[DFT-r2SCAN] MnSiF6 in Fm-3m: lead of parallel spins over the best other order = -2 meV per magnetic atom
[r2SCAN+rVV10] Rb₂CdPdCl₆ in Fm3̄m: lead of parallel spins over the best other order = -125 meV per magnetic atom
[r2SCAN+rVV10] Na₂RuIrO₆ in R3̄: lead of parallel spins over the best other order = -227 meV per magnetic atom
[DFT-r2SCAN] Gd₄Mg₂Ni₂Ag in Cmmm: lead of parallel spins over the best other order = 0.0 meV per magnetic atom
[r2SCAN+rVV10] CrBrCl in Pmn2₁: lead of parallel spins over the best other order = -2 meV per magnetic atom
[r2SCAN+U] Li₂MnVF₆ in R3: lead of parallel spins over the best other order = -44 meV per magnetic atom
[DFT-r2SCAN] FeZn₃ in Pm3̄m: lead of parallel spins over the best other order = 39 meV per magnetic atom
[r2SCAN+U+rVV10] CrTi3O6 in Ia-3: lead of parallel spins over the best other order = 9 meV per magnetic atom
[r2SCAN+rVV10] GdO(OH) in Pmn2₁: lead of parallel spins over the best other order = -4.2 meV per magnetic atom
[DFT-r2SCAN] Ba₂OsO₅ in P4/mmm: lead of parallel spins over the best other order = -116 meV per magnetic atom
[r2SCAN+U] NaMnCl₄ in R3̄: lead of parallel spins over the best other order = 18 meV per magnetic atom
[DFT-r2SCAN] Co₇Pt in Fmm2: lead of parallel spins over the best other order = 130 meV per magnetic atom